| Formula | Space group | System | Functional | Result |
|---|---|---|---|---|
| hexagonal Ti3Sn(0001) surface | - | 9.4 Å thick layer | DFT-PBEsol | surface energy 1.7 J/m² |
| Ba2LaTaO6 | R-3 | Ca substituting for La, 1 in 4 | DFT-r2SCAN | net spin moment of the cell 1 μB; largest spin moment on one atom 0.091 μB |
| rhombohedral SrCa8Sb6 | R-3, rhombohedral | neutral interstitial Ar (Ar_i), supercell size: 30 atoms | MS-B86bl | computed widest gap near the Fermi level 1.224 eV; computed gap between filled and empty levels 1.224 eV |
| monoclinic Co8Si3Ge | Pm, monoclinic | - | DFT-r2SCAN | density of states within about 0.4 eV of the Fermi level 0.686 states/eV per atom; spin polarisation near the Fermi level -35.77 %; largest spin moment on one atom 1.150 μB |
| NiNbO4 | C2/m | (100) surface, 11.4 Å film | r2SCAN+rVV10 | density of states within about 0.2 eV of the Fermi level 0.165 states/eV per atom; spin polarisation near the Fermi level 74.23 %; largest spin moment on one atom 1.359 μB |
| hexagonal Sc2ZrS3 | P6_3/mmc, hexagonal | neutral S monovacancy (VS) (next to 3 Sc and 3 Zr), 36-atom host supercell, chemical potentials taken from the elemental phases | DFT-PBEsol | formation energy 3.6 eV |
| Co2Sb3 | R-3c | (10-11) surface, 10.5 Å film | DFT-HSE06 | work function 4.7 eV |
| tetragonal Nb3Au2(110) surface | I4/mmm, tetragonal | 7.2 Å thick layer | DFT-HSE06 | work function 4.6 eV |
| hexagonal Ni2Ge (dinickel germanide) | P6_3/mmc, hexagonal | Sn replacing Ge (SnGe), 1-in-12 replacement | HSEsol | density of states within about 0.4 eV of the Fermi level 0.385 states/eV per atom |
| tetragonal SrNi2Sb2 | P4/nmm, tetragonal | neutral Ni monovacancy (VNi) (5-fold site), supercell size: 30 atoms | DFT-r2SCAN | mean outward shift of the defect site's first shell of neighbours 0.062 Å; largest shift of a host atom 0.191 Å |
| monoclinic LiYI4 | P2/m, monoclinic | - | rev-vdW-DF2 | computed band gap 2.1 eV |
| trigonal HfV3Ga2N2 | P3m1, trigonal | O replacing N (O_N) (next to 3 Hf and 3 V), 1-in-8 replacement | DFT-PBEsol | substitution energy -0.7 eV |